DFT results

rev-vdW-DF2 gives the reaction N2H4* → 2 NH2* on Ru(0001) precovered with 1.9 (EtCp) per nm² (periodic surface cell of 1.59 square nanometres) a d_TS(N–N) of the breaking bond of 1.81 Å, a ν‡ (magnitude of the imaginary frequency, fixed slab) of 455 cm-1, a net Bader charge of the adsorbate at the transition state of -0.10 e and a ZPE correction to E_a,fwd of -0.09 eV.